Computed values

silicon (Si) (Fd-3m), Si primary knock-on atom (PKA), 144-atom cell, T = 0 K, struck atom bound to 4 Si atoms, initial momentum tilted about 3° from [211] and 22° from the direction of a bonding partner, Si atom 2.2 Å forward along the recoil axis at a lateral offset of 0.9 Å by r²SCAN molecular dynamics => greatest distance of the primary recoil atom from its original site for an initial kinetic energy of 6.91 eV 0.92 Å, greatest distance of the primary recoil atom from its original site for an initial kinetic energy of 8.29 eV 1.03 Å, greatest distance of the primary recoil atom from its original site for an initial kinetic energy of 9.95 eV 1.19 Å, greatest distance of the primary recoil atom from its original site for an initial kinetic energy of 11.9 eV 1.42 Å, greatest distance of the primary recoil atom from its original site for an initial kinetic energy of 14.3 eV 2.03 Å, greatest distance of the primary recoil atom from its original site for an initial kinetic energy of 15.7 eV 2.76 Å